r2SCAN+rVV10//rev-vdW-DF2 gives an adsorbed hydrogen atom on an iridium (111) surface already bearing 3.1 acetylacetonate groups per square nanometer (1.61 nm² cell, acac: acetylacetonate) (remark: the same calculation in rev-vdW-DF2 missed its lab check on clean surfaces; the layer rearranges into a lower form than its reference; the search may have missed a lower arrangement of the layer; the clean surface's cell may differ in width) a ΔΔE_ads vs. clean surface (positive = weaker binding) of 0.17 eV.
rev-vdW-DF2 predicts that the reaction Co(acac)* → Co* + acac* on Co/Si-terminated CoSi(100) (acac: acetylacetonate) (remark: this method puts whole depositions too far uphill) has a reaction energy at infinite separation of the adsorbed species of 0.49 eV.
transition-state theory on optB88-vdW//r2SCAN+rVV10 gives the reaction C3H7Cl2OSi* + H* → C3H8Cl2OSi at a full inhibitor layer of trichloro(propyl)silane (bound by Si(nPr)Cl3 + H* → SiC3H7Cl2* + HCl; 2.5 per nm²) on amorphous HfO2 with 6.7 OH/nm² (1.19 nm² cell) (remark: r2SCAN+rVV10 missed its lab check on layers' densities and losses; one patch of a glass that a learned potential made) an Arrhenius activation energy for the forward reaction (250 °C) of 1.01 eV, a log10(kf/s⁻¹) at 250 °C of 2.8, a log10 kr (reverse reaction, kr in s⁻¹) at 250 °C of 12.7, an Arrhenius activation energy of the gaseous product's desorption step, 250 °C of 1.55 eV and a log10 of the desorption rate constant of the gaseous product in s⁻¹ at 250 °C of 4.0.
ωB97M-V/SMD//B3LYP-D4 predicts that the second transition state in the aqueous cleavage of the Si-Ge bond of Si(GeH3)2(OH)-GeH3 (a cluster model of SiGe) by water (3 further explicit waters, in pure water, associative path; at this point: H transfer) has a Wiberg bond index of the Si–Ge bond to the leaving group of 0.64, a central Si atomic charge (IAO) of 0.90 e and a charge of the departing Ge atom in the intrinsic atomic orbital basis of -0.08 e.
DFT-LDA gives a rutile-based superlattice of TiO2 and SnO2 layered parallel to the (100) plane (2 and 1 cation planes in turn, stress-free, space group Pnn2, the ideal rutile cell's axes) (remark: the same calculation in PBEsol on the r2SCAN+rVV10 structure missed its lab check; the rutile cell can't hold a distortion that may lower it) an electronic dielectric constant along a of 5.88, an electronic dielectric constant ε∞ along b of 6.04 and a high-frequency relative permittivity parallel to the c axis of 7.17.
r2SCAN meta-GGA predicts that an O atom (bonded to 3 Ga; 2.72 Å from the defect) at an O vacancy (charge +2; the missing O was bonded to 1 In and 2 Ga; nearest metals In at 2.1 Å, Ga at 2.6 Å, Ga at 2.7 Å, Ga at 2.8 Å and Zn at 3.0 Å) in amorphous InGaZnO4 (remark: not checked against measurements; a learned potential made the glass; includes a lasting rearrangement of the glass; without the cell's charged background, about 0.2 eV higher per unit of positive charge; with the core hole its sign may differ) has an O 1s binding energy shift in the initial-state approximation, relative to the O mean in the pristine film of -0.02 eV and an initial-state ΔBE(O 1s) vs. the same atom without the defect of -0.15 eV.
r2SCAN+rVV10 predicts that a free-standing (111) film of 8 cation layers cut from polar orthorhombic (Pca21) ZrO2 (polar axis c, with 1 × (OH⁻ added on the positive face and H⁺ added on the negative face) per 46 Å² cell) (remark: not checked against measurements) has a mean M–(μ_2-O) bond distance on the face with negative bound charge of 2.01 Å, an average Bader charge of O bonded to 2 cations at the negative polar face of -1.28 e, a mean M–(μ_3-O) bond distance on the face with negative bound charge of 2.16 Å, an average Bader charge of O bonded to 3 cations at the negative polar face of -1.34 e, a mean M–(μ_4-O) bond distance on the face with negative bound charge of 2.19 Å and an average Bader charge of O bonded to 4 cations at the negative polar face of -1.34 e.
r2SCAN+rVV10//rev-vdW-DF2 gives the reaction Ti(N(CH3)2)2(NH2)* → Ti(N(CH3)2)2* + NH2* on N/Ti-terminated TiN(100) (remark: the same calculation in rev-vdW-DF2 missed its lab check) an ETS − EIS, with the adsorbed reactant as initial state of 1.34 eV.